First-principles data

orthorhombic Ag5 Cu1 Sn2 in Fmm2, No. 42, neutral Cu vacancy, relative to the pure elements, supercell of 32 atoms by MACE-MPA-0 (machine-learned potential) => energy of formation 0.1 eV
Ti4MoN4 in I4/m by PBEsol => V/N 10 A^3/atom
(010) monoclinic Al6 Nb1 Ti1 surface in C2/m, No. 12, d_slab = 5.7 Å by PBEsol => γ_surf 2.1 J/m^2
tetragonal C2 Cu1 K1 in P4_2/mmc, No. 131, Rb dopant on a K site, substitution level 1/8 by r2SCAN => lattice parameter along the a axis 4.889 Å, unit-cell parameter c 7.638 Å, mean dopant–neighbour distance over the 8 closest atoms 3.239 Å, per-atom volume change ΔV/V_0 1.290 %
tetragonal Ce1 P2 Ru2 in I4/mmm, No. 139 by HISS => density of states within about 0.4 eV of the Fermi energy 0.311 states/eV per atom
Mg8Rh2Au in P-1, neutral N interstitial, 33-atom cell by r2SCAN => density of states within about 0.4 eV of the Fermi energy 0.316 states/eV per atom
(110) tetragonal Ca5 Mg4 Y1 surface in P4/mmm, No. 123, d_slab = 8.2 Å by HSEsol (remark: doubtful) => density of states within about 0.2 eV of the Fermi energy 0.808 states/eV per atom
(100) tetragonal ordered In0.8Ga0.2P0.8As0.2 surface in I-4m2, No. 119, d_slab = 4.1 Å by HSE06 => VBM depth below vacuum 5.6 eV
rhombohedral As2 Pt1 Rb4 in R-3m, No. 166, P dopant on an As site, substitution level 1/8 by r2SCAN => density of states within about 0.4 eV of the Fermi energy 0.697 states/eV per atom
orthorhombic Cu11 Ni1 Pt4 in Fmmm, No. 69, Au dopant on a Cu site (site 5 of 5), substitution level 1/22 by PBEsol => ΔE_sub 0.3 eV
rhombohedral Al1 Ba1 Mg1 Pd1 in R3m, No. 160, Ge dopant on an Al site, substitution level 1/8 by PBEsol => ΔE_sub -0.6 eV
tetragonal Au4 Bi1 In1 Sb2 in I4/mmm, No. 139, Ag dopant on a Bi site, substitution level 1/4 by r2SCAN+SOC (remark: doubtful) => ΔE_sub 0.2 eV